First-principles data

At the r²SCAN+rVV10 level, Ca3PbI8 (No. 166) shows a shear modulus of 7.4 GPa, a Young's modulus of 18.8 GPa, a Poisson ratio of 0.28, a density of 4.52 g/cm³, a hydrostatic bulk modulus of 13.6 GPa and a universal anisotropy index of 0.59.
According to r²SCAN+U shifted to the HSE06 gap, Ni5GeO4(BO3)2 (No. 26) has a refractive index at long wavelengths of 1.98, an electronic permittivity of 3.93, a refractive index at 589 nm of 2.04, a birefringence at long wavelengths of 0.050, a birefringence at 589 nm of 0.072 and an onset of direct absorption at 1 per μm of 3.08 eV.
According to r²SCAN+rVV10, NaAg2IrCl8 (No. 10) has a resistivity times mean free path along worst axis of 106 ×10⁻¹⁶ Ω m² and a spin polarisation of current of -83 %.
According to r²SCAN+rVV10, C22H24N2O6S (No. 1) has a nearest neighbours (C–H) of 1.08 Å, a nearest neighbours (C–O) of 1.22 Å, a nearest neighbours (O–N) of 1.22 Å, a nearest neighbours (C–C) of 1.33 Å, a nearest neighbours (O–S) of 1.44 Å and a nearest neighbours (C–N) of 1.46 Å.
According to r2SCAN, Mg2Hf3Pt3 (No. 193) has a resistivity times mean free path along worst axis of 19.1 ×10⁻¹⁶ Ω m².
At the r2SCAN level, TaNbNiP (No. 11) shows a volume of 14.3 Å³ per atom.
At the r2SCAN level, LaCu4Ga8 (I4/mmm) shows a plasma frequency of 5.24 eV, a rms Fermi velocity of 7.58 ×10⁵ m/s, a resistivity times mean free path of 14.4 ×10⁻¹⁶ Ω m², a lowest plasma frequency of 5.14 eV, a highest plasma frequency of 5.44 eV and a resistivity times mean free path along best axis of 13.2 ×10⁻¹⁶ Ω m².
At the r²SCAN+rVV10 level, Rb2NaNbSe4 (Fddd) shows a mean Bader charge (Rb) of 0.83 e, a mean Bader charge (Na) of 0.84 e, a mean Bader charge (Nb) of 1.66 e and a mean Bader charge (Se) of -1.04 e.
According to r²SCAN+U, Ca2FeMoO6 (No. 12) has a field gradient Vzz (Ca) of -2.72 ×10²¹ V/m², a field gradient's asymmetry (Ca) of 0.52, a quadrupole coupling size (Ca) of 2.68 MHz, a highest NQR line (Ca) of 0.558 MHz, a field gradient Vzz (Fe) of 16.2 ×10²¹ V/m² and a field gradient's asymmetry (Fe) of 0.11.
According to r2SCAN, NiRh6Cu (No. 12) has a magnetisation of 0.23 T and a spin polarisation at Fermi level of -25 %.
According to r2SCAN, Pd12AgSn3 (No. 123) has a mean Bader charge (Pd) of -0.23 e, a mean Bader charge (Ag) of 0.15 e and a mean Bader charge (Sn) of 0.89 e.
According to r²SCAN+rVV10 shifted to the HSE06 gap, C19H15N3OS (No. 4) has a refractive index at 589 nm (along b) of 1.81, a refractive index at 589 nm (at 43° from a) of 1.85 and a refractive index at 589 nm (at 21° from c) of 2.15.